Simulation summary

Q: What does r²SCAN give for MgAl3 (Pm-3m)?
A: The total magnetic moment per atom is 0.0 Bohr magnetons per atom.

Task: estimate the HSE result for cesium metazirconate (Cmcm).
Answer: total magnetic moment per atom 0.0 Bohr magnetons per atom

Q: What does r²SCAN give for L10 CuAu?
A: The total magnetic moment per atom is 0.0 Bohr magnetons per atom.

Q: What does r²SCAN give for KInO<sub>2</sub> (R-3m)?
A: The total magnetic moment per atom is 0.0 Bohr magnetons per atom.

Q: What does r²SCAN give for Zr<sub>2</sub>AgH<sub>2</sub> (I4/mmm)?
A: The total magnetic moment per atom is 0.0 Bohr magnetons per atom.

Task: estimate the r²SCAN result for CaBeGe (P-6m2).
Answer: total magnetic moment per atom 0.0 Bohr magnetons per atom

Task: estimate the r2SCAN+rVV10 result for Sr<sub>2</sub>BiCl (R-3m).
Answer: total magnetic moment per atom 0.0 Bohr magnetons per atom

Q: What does HSE give for K2TiO3 (Cmcm)?
A: The total magnetic moment per atom is 0.0 Bohr magnetons per atom.

Task: estimate the r2SCAN+rVV10 result for Sr<sub>2</sub>BiI (R-3m).
Answer: total magnetic moment per atom 0.0 Bohr magnetons per atom

Task: estimate the r²SCAN result for Ba2LuNbO6 (Fm-3m).
Answer: total magnetic moment per atom 0.0 Bohr magnetons per atom

Task: estimate the r²SCAN result for L21 Ru<sub>2</sub>NbAl.
Answer: total magnetic moment per atom 0.0 Bohr magnetons per atom

Task: estimate the r²SCAN result for sodium zinc antimonide (P6<sub>3</sub>mc).
Answer: total magnetic moment per atom 0.0 Bohr magnetons per atom

Q: What does r2SCAN+rVV10 give for K4ZnP2 (R-3m)?
A: The total magnetic moment per atom is 0.0 Bohr magnetons per atom.

Task: estimate the r²SCAN result for O3-NaScO<sub>2</sub>.
Answer: total magnetic moment per atom 0.0 Bohr magnetons per atom

Q: What does r2SCAN+rVV10 give for zinc telluride?
A: The total magnetic moment per atom is 0.0 Bohr magnetons per atom.

Q: What does r2SCAN+rVV10 give for Na2TiF6 (P321)?
A: The total magnetic moment per atom is 0.0 Bohr magnetons per atom.

Task: estimate the r2SCAN+rVV10 result for alpha-sodium metathioantimonite.
Answer: total magnetic moment per atom 0.0 Bohr magnetons per atom

Q: What does r²SCAN give for ZrGeO4 (I41/a)?
A: The total magnetic moment per atom is 0.0 Bohr magnetons per atom.